According to HSE06-D3(BJ)//r2SCAN+rVV10, the reaction O-SiMe3* + H → O-SiMe2* + CH4 (ligand's removal by a hydrogen atom; following O-H* + SiMe3(NMe2) → O-SiMe3* + HNMe2; the grafted Si is bonded to one O of the surface) on SiO₂(101) surface (α-cristobalite) bearing 4.9 OH/nm² as single silanols (1.63 nm² cell) (remark: not checked against measurements) has a reactant adsorption energy (negative if bound) of -0.01 eV, a reaction energy from separated reactants to separated products of -0.58 eV, a reaction energy to the adsorbed product state, referenced to the separated reactants, before desorption of -0.76 eV and an E_des of the gaseous product of 0.18 eV.
At the RPBE//r2SCAN+rVV10 level, the etch step (*Si)2SiBr2 + Br(g) → (*Si)SiBr3 + *Si• (Br• breaking the Si-Si back bond; once the site has reacted with 1 Br2) on (2×1) Si(100) with Br on every dimer atom, one each (1.18 nm² cell) (remark: not checked against measurements; includes the strain of a crowded layer; its electronic state is in doubt; one ligand starts as a bridge to another atom; other bonds change too; without the halogen atom's spin-orbit coupling) shows a reactant adsorption energy before reaction (negative means binding) of -0.15 eV.
According to HSE06-D3(BJ)//r2SCAN+rVV10, the reaction H(g) + F* → HF(g) (abstraction by a radical) at a surface Si atom on otherwise hydrogen-covered 4H-SiC(0001) (a neighbouring Si bears H, 0.98 nm² cell) (remark: not checked against measurements) has a reactant adsorption energy (negative if bound) of -0.03 eV, a reaction energy from separated reactants to separated products of 0.62 eV, a reaction energy to the adsorbed product state, referenced to the separated reactants, before desorption of 0.50 eV and an E_des of the gaseous product of 0.12 eV.
At the RPBE//r2SCAN+rVV10 level, the reaction O-Hf(NMe2)3* + H2O → O-Hf(NMe2)2(OH)* + HNMe2 (co-reactant's ligand exchange; following O-H* + Hf(NMe2)4 → O-Hf(NMe2)3* + HNMe2; the grafted Hf is bonded to two O of the surface) on hydroxylated m-HfO₂(1̄11) (2.3 terminal OH nm⁻², 2.3 bridging OH nm⁻²) (1.31 nm² cell) (remark: not checked against measurements) shows a reactant adsorption energy (negative if bound) of -0.61 eV, a reaction energy from separated reactants to separated products of -0.91 eV, a reaction energy to the adsorbed product state, referenced to the separated reactants, before desorption of -0.84 eV and an E_des of the gaseous product of -0.07 eV.
According to r2SCAN+rVV10, the reaction Si-H* + ZnEt2 → Si-ZnEt* + C2H6 (ligand exchange on a hydrogen-ended surface) on H/Si₀.₅Ge₀.₅(100)-(2×1) with 1 H on every dimer atom (1.22 nm² cell) (remark: not checked against measurements; one random arrangement of the alloy) has a reactant adsorption energy (negative if bound) of -0.55 eV, a reaction energy from separated reactants to separated products of -1.10 eV, a reaction energy to the adsorbed product state, referenced to the separated reactants, before desorption of -1.36 eV and an E_des of the gaseous product of 0.26 eV.
At the ωB97M-V//r2SCAN+rVV10 level, the reaction N-W(NtBu)2(NMe2)* + NH3 → N-W(NtBu)2(NH2)* + HNMe2 (co-reactant's ligand exchange; following N-H* + W(NtBu)2(NMe2)2 → N-W(NtBu)2(NMe2)* + HNMe2; the grafted W is bonded to one NH of the surface) on β-phase Si₃N₄(0001) with surface group densities of 6.0 nm⁻² (NH₂) and 6.0 nm⁻² (NH) (1.50 nm² cell) (remark: not checked against measurements) shows a reactant adsorption energy (negative if bound) of -0.27 eV, a reaction energy from separated reactants to separated products of 0.34 eV, an energy change from the separated reactants to the separated products, at the energetically preferred site found of 0.24 eV, a reaction energy to the adsorbed product state, referenced to the separated reactants, before desorption of -0.11 eV and an E_des of the gaseous product of 0.45 eV.
At the r2SCAN+rVV10 level, the etch step (*Ge)2(*GeH)GeH + NH3(g) → (*Ge)(*GeH)GeH(NH2) + *GeH (NH3 breaking the Ge-Ge back bond) on (2×1) Ge(100) with one hydrogen atom chemisorbed on each atom of the surface dimers (1.28 nm² cell) (remark: not checked against measurements) shows an E_ads of the reactant (negative if bound) of -0.27 eV and an energy of the product state with respect to the non-interacting reactants of 0.95 eV.
According to HSE06-D3(BJ)//r2SCAN+rVV10, the etch step *AsH + HF(g) → F (on 1 Ga) + *AsH-H (HF splitting its H-F bond) on GaAs(110), with one OH on each top Ga and one H on each top As (1.35 nm² cell) (remark: not checked against measurements; the surface is metastable, as it has a lower form) has a reactant adsorption energy before reaction (negative means binding) of -0.84 eV and a reaction energy ΔEr from the isolated reactants to the product of 0.21 eV.